| compound | symmetry | case | theory | remark | maximum spin magnetic moment on a single atom [μ_B] |
|---|---|---|---|---|---|
| cubic ZrNiGe | No. 216 | at the lattice parameters of TiNiGe | DFT (PBE) | - | 0.000 |
| hexagonal NiAg3 | No. 187 | - | DFT (r2SCAN) | doubtful | 0.493 |
| TiCl2 | Fm-3m | - | WC | - | 1.481 |
| cubic VFe2In | No. 225 | at the lattice parameters of VFe2Al | DFT (r2SCAN) | - | 0.000 |
| cubic TiNiSn | No. 216 | at the lattice parameters of HfNiSn | SCAN | - | 0.000 |
| cubic HfNi2 | No. 227 | at the lattice parameters of HfW2 | TPSS | - | 0.000 |
| cubic TiNiGe | No. 216 | at the lattice parameters of TiPtGe | r²SCAN+rVV10 | - | 0.000 |
| TiBr2 | Fm-3m | - | DFT (PBEsol) | - | 1.603 |
| cubic KVF3 | No. 221 | at the lattice parameters of KMgF3 | DFT (PBEsol) | doubtful | 2.639 |
| VSe | P63/mmc | on the lattice of NiSe | HSE03 | - | 1.907 |
| cubic V3Co | No. 223 | at the lattice parameters of V3Ir | DFT (PBEsol) | - | 0.000 |